First-principles data

| Formula | Symmetry | Method | Maximum atom-resolved spin moment [μ_B] |
|---|---|---|---|
| Fe5Co7 | P3m1 | HSE06 | 3.049 |